First-principles data

Q: What does DFT-PBE give for the tantalum niobium tungsten silicide TaNbWSi6 (P2)?
A: The average distance from the W site to its 10 nearest neighbors is 2.684 Å.